DFT results

Formula, System, Theory, Remark, Result
Ta(NH3)F5 adsorbed on the nitrogen-terminated (10-11) face of epsilon-phase TaN, -, r2SCAN+rVV10//rev-vdW-DF2, "the same calculation in rev-vdW-DF2 missed its lab check; some starts fell apart, so it may be short-lived", "E_form using solid Ta and HF, NH3 and H2 gases as references -10.85 eV"
SiBr2Cl adsorbed on Si-terminated NbSi2(10-12), -, optB88-vdW//rev-vdW-DF2, "the same calculation in rev-vdW-DF2 missed its lab check; some starts fell apart, so it may be short-lived", "ΔE_form (ref. HCl(g), SiH4(g), HBr(g), H2(g)) -3.50 eV"
Cl_O defect in a-In-Ga-Zn-O with a cation ratio of In:Ga:Zn = 4:1:1, "oxygen position formerly bound to gallium (2.07 Å) and indium (2.18, 2.19, 2.20 Å), electron chemical potential at the CBM, atomic references ½Cl2 and ½O2", DFT-HSE06, a learned potential made the glass; not checked against measurements; one site in one model, defect formation energy E^f[X^q] for q = +1 2.26 eV
Ti(NH2)I3 adsorbed on the N/Ti-terminated TiN(100) surface, -, RPBE//rev-vdW-DF2, the same calculation in rev-vdW-DF2 missed its lab check, "E_form using solid Ti and HI, NH3 and H2 gases as references -5.70 eV"